| Compound | Space group | System | Functional | Remark | Result | measured |
|---|---|---|---|---|---|---|
| ZnCd$_7$S$_2$Se$_2$Te$_4$ | Pm | - | DFT (PBE) | doubtful: it includes the strain energy of another functional's geometry | energy of mixing from Cd4SSeTe2 and Zn4SSeTe2 in the R3m structure -2.379 meV/atom | - |
| Sn$_2$GeSi | R3m | Sb-for-Sn substitution (Sb$_\text{Sn}$) (next to 1 Ge and 3 Si), 25% Sb substitution | DFT (PBEsol) | - | density of states within about 0.4 eV of the Fermi level 0.268 states/eV per atom | - |
| CdZn3O4 | P3m1 | (11-20) surface, 6.6 Å film | MACE-MPA-0 (machine-learned potential) | - | surface energy 0.72 J/m² | - |
| NiAsSe | P2$_1$3 | neutral Ni vacancy (V$_\text{Ni}$), 24-atom cell, μ$_i$ = μ$_i$(pure element) | PET-OMat-S (machine-learned potential) | - | defect formation energy 1.66 eV | - |
| Si3N4 | - | (0001) film, about 7 Å thick, with Sb for the outermost N | DFT (PBEsol) | - | ionization potential 5.25 eV | - |
| alpha-cristobalite SiO2 | P41212 | (001) surface, 5.3 Å film | DFT (PBEsol) | - | electron affinity 3.97 eV | SiO2 (amorphous): electron affinity = 0.9 eV (300 K, approximate) |
| hcp In | P6$_3$/mmc | - | r2SCAN meta-GGA | - | lattice constant a 3.377 Å; lattice constant c 5.370 Å; density 7.188 g/cm³; mean distance to the nearest neighbour 3.318 Å; shortest distance between two atoms 3.318 Å | In (tetragonal, I4/mmm): density = 7.29 g/cm³ (calculated from X-ray cell) |
| PtNiCu$_2$ | Cm | - | PET-OMat-S (machine-learned potential) | - | lowest optical phonon at the zone centre (negative if imaginary) 102.9 cm⁻¹ | - |
| W$_2$SSe$_3$ | Pmn2$_1$ | nanosheet, 3L | r2SCAN+D3(BJ) | doubtful | ionization potential 5.46 eV | - |
| Pb$_5$S$_4$Se | Immm | - | DFT (PBE) | - | shear modulus (Hill average) 29.19 GPa; Young's modulus (Hill average) 73.65 GPa; Poisson's ratio (Hill average) 0.262; longitudinal speed of sound in a polycrystal 3.483 km/s; transverse speed of sound in a polycrystal 1.979 km/s | - |
| Cd$_3$Zn$_3$TeS$_2$Se$_3$ | P31m | (10$\bar{1}$0) surface plane, 6.3-Å-thick slab | DFT (PBE) | - | ionization potential 5.78 eV | - |
| ZrSnS$_2$Se$_2$ | - | nanosheet | DFT (PBE) | doubtful | work function 5.80 eV | - |